{"compound": "Rb4OBr2(100) slab", "space_group": "#139", "system": "5.4 Å thick layer", "method": "HSE03", "computed band gap Eg [eV]": 1.67}